Nb6C2ON3 in Cm, biaxially strained by -2.4% in the (001) plane; r²SCAN; lowest optical phonon at the zone centre (negative if imaginary): 188.4 cm⁻¹
PtCaN in P4/mmm; rev-vdW-DF2; lowest optical phonon at the zone centre (negative if imaginary): 140.3 cm⁻¹
WMoGe4 in C2/m; PET-OMat-S (machine-learned potential); lowest optical phonon at the zone centre (negative if imaginary): 118.2 cm⁻¹
Hf2CSi in Pmn21; GGA-PBEsol; lowest optical phonon at the zone centre (negative if imaginary): 47.28 cm⁻¹
ZrCr2 in Fd-3m, on the lattice of TaCr2; SevenNet-l3i5 (machine-learned potential); lowest optical phonon at the zone centre (negative if imaginary): 194.1 cm⁻¹
RuKSe2 in R3m; HSE (remark: doubtful: the run may have ended in a false, metastable or unconverged electronic or spin state); lowest optical phonon at the zone centre (negative if imaginary): 104.0 cm⁻¹
Mg3SnTe4 in R-3m; MACE-MPA-0 (machine-learned potential); lowest optical phonon at the zone centre (negative if imaginary): 43.82 cm⁻¹
BiScO3 in Cc; PET-OMAD-S (machine-learned potential); lowest optical phonon at the zone centre (negative if imaginary): 21.35 cm⁻¹
Ta4Se3S5 in P3m1, lattice parameters set to Pd4Se3S5 values; rVV10 (remark: doubtful: a control may not isolate what it is meant to, or may not be quite as described); lowest optical phonon at the zone centre (negative if imaginary): -51.85 cm⁻¹
Ga2In2N3Sb in R3m, pressure: 8 GPa; r²SCAN; lowest optical phonon at the zone centre (negative if imaginary): 24.73 cm⁻¹
W2Nb3 in I4/mmm; HSE; lowest optical phonon at the zone centre (negative if imaginary): 76.89 cm⁻¹
Ca3NBi in P63/mmc; PET-MAD-S 1.6 (machine-learned potential); lowest optical phonon at the zone centre (negative if imaginary): 52.48 cm⁻¹